Calculations on an O vacancy complexed with a substitutional F impurity at the O site in α-Al<sub>2</sub>O<sub>3</sub> in R-3c, rhombohedral (charge -1, atom: F with 3 Al at 1.73 to 2.14 Å, part of the defect) with r2SCAN ΔSCF (remark: such values missed their lab check, which had only other elements) yield a F 1s XPS chemical shift vs. F on the O site (q = +1) of -2.28 eV, an initial-state term of ΔE<sub>B</sub>(F 1s) (reference: F on the O site, defect charge +1) of -2.20 eV and a final-state screening term in ΔE<sub>B</sub>(F 1s) relative to F_O(q = +1) of -0.08 eV.

Calculations on an F atom (in F3W; bonded to W) of the adsorbed product of the step WF4* → WF3* + F* (earlier: WF6 dissociates at its bond to F, then the fragment gives F to the face) on pristine ruthenium (0001) substrate (adsorbed at a surface density of 0.99 × 10¹⁴ per cm²) with PBEsol ΔSCF on r2SCAN+rVV10 geometries (remark: not checked against measurements; the product may have lower forms) yield a chemical shift of the fluorine 1s binding energy relative to fluorine bonded to tungsten in WF<sub>6</sub> vapour, corrected by adding the work function of the adsorbate-free surface of -4.52 eV.

Calculations on an F atom (bonded to C; one of 6 alike) of intact adsorbed hexafluoroacetylacetone (enol) on fully oxygen-covered TiN(111), with the O adatoms extending the N sublattice and a third of them carrying H (adsorbed at a surface density of 1.08 × 10¹⁴ per cm²) with r2SCAN ΔSCF on r2SCAN+rVV10 geometries (remark: not checked against measurements; an idealized termination; a bond of the surface opens) yield a core-level F 1s binding-energy shift (relative to F bonded to C in gaseous Hhfac, 1.34 Å from its heavy neighbour, after adding the adsorbate-free surface's work function) of -2.97 eV, an initial-state part of the F 1s shift (relative to F bonded to C in gaseous Hhfac, 1.34 Å from its heavy neighbour, after adding the adsorbate-free surface's work function) of -1.61 eV and a final-state (screening) part of the F 1s shift (relative to F bonded to C in gaseous Hhfac, 1.34 Å from its heavy neighbour, after adding the adsorbate-free surface's work function) of -1.36 eV.

With PBEsol ΔSCF on r2SCAN+rVV10 geometries, we obtain for an F atom (bonded to Si of the surface) of reacted F2 (split into CH3F (with CH3 from the slab, with no bond to the surface) and F (on Si)) on α-cristobalite SiO<sub>2</sub>(101) surface with 4.9 Si-CH<sub>3</sub> groups per nm² (adsorbed at a surface density of 0.61 × 10¹⁴ per cm²) (remark: not checked against measurements; other products may be lower) a chemical shift ΔE<sub>b</sub> of the fluorine 1s binding energy relative to fluorine bonded to fluorine in F<sub>2</sub> vapour of -5.27 eV.

With r2SCAN ΔSCF on r2SCAN+rVV10 geometries, we obtain for an F atom (bonded to 2 Hf of the surface) of reacted F2 (split into 2 × F (on Hf)) on amorphous HfO<sub>2</sub> with 6.7 OH groups/nm² (adsorbed at a surface density of 0.84 × 10¹⁴ per cm²) (remark: not checked against measurements; one small patch, and a learned potential made the glass; other products may be lower) a chemical shift ΔE<sub>b</sub> of the fluorine 1s binding energy relative to fluorine bonded to fluorine in F<sub>2</sub> vapour of -7.34 eV, an initial-state contribution to the F 1s core-level shift relative to F bonded to F in gas-phase F<sub>2</sub> of -4.36 eV and a core-hole relaxation part of ΔE<sub>B</sub>(F 1s) w.r.t. F bound to a neighbouring F in gas-phase F<sub>2</sub> of -2.98 eV.

With PBEsol ΔSCF on r2SCAN+rVV10 geometries, we obtain for an F atom (bonded to Si of the surface) of reacted SiF4 (split into F3Si (on Si) and F (on Si)) on unpassivated silicon (100) in the p(2×2) tilted-dimer structure (adsorbed at a surface density of 0.85 × 10¹⁴ per cm²) (remark: not checked against measurements; other products may be lower) a F 1s binding energy shift relative to F bonded to Si in gas-phase SiF<sub>4</sub> of -4.10 eV.

Calculations on F on O's site next to Ge on Zr's site in monoclinic ZrO2 in P21/c (charge -1, on the O site with 3 Zr at 2.05 to 2.16 Å, atom: F with 2 Zr at 2.08 to 2.21 Å, 1 Ge at 2.38 Å and 1 O at 2.47 Å, part of the defect) with PBEsol ΔSCF on r2SCAN geometries (remark: such values missed their lab check, which had only other elements) yield a F 1s XPS chemical shift vs. F on the O site (q = +1) of -1.11 eV.

With PBEsol ΔSCF on r2SCAN+rVV10 geometries, we obtain for an F atom (in F4Mo; bonded to Mo; one of 3 alike) of reacted MoF6 (split into F4Mo (on Mo and O) and 2 × F (on Mo)) on Mo(110)-(2×1)-O (θ = 1/2, 3-fold hollow sites) (adsorbed at a surface density of 0.89 × 10¹⁴ per cm²) (remark: not checked against measurements; other products may be lower) a chemical shift of the fluorine 1s binding energy relative to fluorine bonded to molybdenum in MoF<sub>6</sub> vapour, corrected by adding the work function of the adsorbate-free surface of -4.07 eV.

With HSE06 ΔSCF on r2SCAN geometries, we obtain for an interstitial F atom complexed with a substitutional Mg impurity at the Zn site in InGaZnO<sub>4</sub> in P2/m, monoclinic (Ga and Zn ordered in rows, charge -1, atom: F with 1 Mg at 1.91 Å, 1 Ga at 1.95 Å, 1 Zn at 2.01 Å and 6 O at 2.32 to 2.48 Å, part of the defect) (remark: such values missed their lab check, which had only other elements) a F 1s XPS chemical shift vs. F on the O site (q = +1) of -2.12 eV.